Calculated properties

Within r2SCAN+rVV10, the reaction Ru(EtCp)2 → C14H17Ru* + H* (by C-H scission; Ru(EtCp)2 = bis(ethylcyclopentadienyl)ruthenium) at a full inhibitor layer of thiophene (bound by thiophene → C4H3S* + ½ H2; 4.7 per nm²) on clean Cu(111) (1.48 nm² cell) (remark: not checked against measurements; the inhibitors move aside, over an unknown barrier) is found to have a reaction energy from the separated reactants to the adsorbed products of 1.26 eV.
Within ωB97M-V//r2SCAN+rVV10, the reaction Si-H* + Hf(NEtMe)4 → Si-Hf(NEtMe)3* + HNEtMe (Hf(NEtMe)4 = tetrakis(ethylmethylamido)hafnium) on Si(100)-(2×1) surface with one OH and one H per dimer and all OH groups aligned on one side of the row (1.18 nm² cell) (remark: not checked against measurements) is found to have a reaction energy from the separated reactants to the adsorbed products of -0.63 eV, a ΔE, separated reactants → separated products of -0.22 eV and an E_des of the gaseous product of 0.41 eV.
Within HSE06-D3(BJ)//r2SCAN+rVV10, the reaction Ru(PhEt)(Et-chd) → Ru(PhEt)* + Et-chd (Ru(PhEt)(Et-chd) = (1-ethyl-1,4-cyclohexadiene)(ethylbenzene)ruthenium) on amorphous Si₃N₄ with 4.3 × 10¹⁴ F/cm² and 4.3 × 10¹⁴ NH/cm² (1.16 nm² cell) (remark: not checked against measurements; its edge-sharing tetrahedra may be unusually reactive; one patch of a glass that a learned potential made; the slab has a lower form) is found to have a reaction energy from the separated reactants to the adsorbed products of -0.35 eV, a ΔE, separated reactants → separated products of 0.19 eV and an E_des of the gaseous product of 0.54 eV.
The reaction MoF6 → MoF5* + F* at a full inhibitor layer of 3-hexyne (bound by hexyne → C6H9* + ½ H2; 3.3 per nm²) on clean Mo(110) (1.54 nm² cell) was studied in rev-vdW-DF2//r2SCAN+rVV10 (remark: not checked against measurements), where its reaction energy from the separated reactants to the adsorbed products equals -1.56 eV.
The reaction O-H* + Y(MeCp)3 → O-Y(MeCp)2* + MeCpH (Y(MeCp)3 = tris(methylcyclopentadienyl)yttrium) at a full inhibitor layer of butanethiol (bound by BuSH + OH* → C4H9S* + H2O; 3.3 per nm²), less one molecule per cell, on a-HfO₂ with an OH site density of 6.7 sites/nm² (1.19 nm² cell) was studied in ωB97M-V//r2SCAN+rVV10 (remark: not checked against measurements; one patch of a glass that a learned potential made), where its reaction energy from the separated reactants to the adsorbed products equals -1.40 eV.
The reaction MoO2Cl2 → MoO2Cl* + Cl* at a full inhibitor layer of bis(dimethylamino)dimethylsilane (bound by SiMe2(NMe2)2 → SiC4H12N* + C2H6N*; 1.3 per nm²) on bare cubic-phase TaN(100) with a distortion (1.54 nm² cell) was studied in rev-vdW-DF2//r2SCAN+rVV10 (remark: not checked against measurements; its electronic state is in doubt; the ideal slab's distortion is peculiar to this cell), where its reaction energy from the separated reactants to the adsorbed products equals -5.41 eV.
Within r2SCAN+rVV10, the reaction Ru(PhEt)* + H2 → Ru(H2)* + PhEt on amorphous WO3 with 4.1 OH per nm² (a model of tungsten's native oxide), carrying the product of Ru(PhEt)(Et-chd) → Ru(PhEt)* + Et-chd (1.46 nm² cell) (remark: not checked against measurements; one patch of a glass that a learned potential made; the precursor's own reaction is doubtful) is found to have a ΔE, separated reactants → separated products of 2.21 eV.
Within optB88-vdW//r2SCAN+rVV10, the reaction C6H9* + H2 → BuCCH + H* at a full inhibitor layer of 1-hexyne (bound by BuCCH → C6H9* + ½ H2; 5.4 per nm²) on clean W(110) (1.48 nm² cell) (remark: r2SCAN+rVV10 missed its lab check on layers' densities and losses) is found to have a reaction energy from the separated reactants to the adsorbed products of -1.24 eV, a ΔE, separated reactants → separated products of 2.66 eV, an energy of the separated products relative to the separated reactants, with surface annealing of 2.43 eV and an E_des of the gaseous product of 3.91 eV.
The reaction Mo(C6H6)(C6H6·H)* + H2 → Mo(C6H6·H)(H2)* + C6H6 (with the co-reactant's H-H bond parted) on O-Mo(C₆H₆)(C₆H₆·H)*-decorated amorphous Ta₂O₅ (4.7 OH per nm²), made by O-H* + Mo(C₆H₆)₂ → O-Mo(C₆H₆)(C₆H₆·H)* (1.27 nm² cell) was studied in optB88-vdW//r2SCAN+rVV10 (remark: not checked against measurements; one patch of a glass that a learned potential made; the slab has a lower form), where its ΔE, separated reactants → separated products equals 1.15 eV.
The reaction SiCl4 → SiCl3* + Cl* (with one of the surface's OH pulled off it and onto the Si in the product's settled form, so that the unit has no bond to the surface) on amorphous Al2O3 with 7.2 OH per nm² (1.11 nm² cell) was studied in optB88-vdW//r2SCAN+rVV10 (remark: not checked against measurements; a product has no bond to the surface, and might desorb; one patch of a glass that a learned potential made; other bonds change too; the slab has a lower form), where its reaction energy from the separated reactants to the adsorbed products, with the surface annealed equals -1.09 eV.
Within RPBE//r2SCAN+rVV10, the reaction N-H* + MoOCl4 → N-MoOCl3* + HCl on TiN(111) fully covered by NH groups sitting where the next N atoms would be (0.93 nm² cell) (remark: not checked against measurements; the path was followed in a higher electronic state) is found to have a reaction energy from the separated reactants to the adsorbed products of 0.22 eV and an E_des of the gaseous product of 0.04 eV.
The reaction O-H* + Ni(dmap)2 → O-Ni(dmap)* + Hdmap (Ni(dmap)2 = bis(1-dimethylamino-2-propoxo)nickel) at a full inhibitor layer of (dimethylamino)trimethylsilane (bound by SiMe3(NMe2) + H* → SiC3H9* + C2H7N; 2.8 per nm²), less one molecule per cell, on a-SiO₂ with an OH site density of 4.1 sites/nm² (1.45 nm² cell) was studied in optB88-vdW//r2SCAN+rVV10 (remark: not checked against measurements; one patch of a glass that a learned potential made; the slab has a lower form), where its ΔE, separated reactants → separated products equals 0.56 eV.